H2* dissociation to 2 H* on Ru(0001) pre-covered with 5.9 I atoms/nm², in-plane cell area 1.02 nm²
functional: RPBE//rev-vdW-DF2
remark: not checked against measurements
reaction energy (each species adsorbed separately): -0.19 eV

reaction TiCpCl* → Ti(Cp)* + Cl* on Si-terminated TiSi(210) (axes b < c < a)
functional: r2SCAN+rVV10//rev-vdW-DF2
remark: this method puts whole depositions too far uphill
reaction energy (each species adsorbed separately): 0.90 eV

c-[C(CHCH)CHCHCHCH]* + O* → c-[C(CHC)CHCHCHCH]* + OH* on Mo(110)
functional: optB88-vdW//rev-vdW-DF2
remark: not checked against measurements
reaction energy (each species adsorbed separately): 0.87 eV

organosilicate glass (SiCOH) with CH2 as a quarter of its bridges (modelled as Si32C16O48H32), reaction Si-O + HCl → Si-Cl + H-O of one molecule with one Si-O bond, at one 1.63 Å bond picked as typical, with the attacked Si bonded to 3 O and 1 C, and the leaving O to 2 Si at an angle of 140° to the bond
functional: r2SCAN on r2SCAN+rVV10 geometries
remark: the same calculation in r2SCAN+rVV10 missed its lab check on reaction energies; the glass is a bond-switching model; the attacked bond doesn't fully break
reaction energy (from the free gas and the empty glass, negative if favourable): 1.29 eV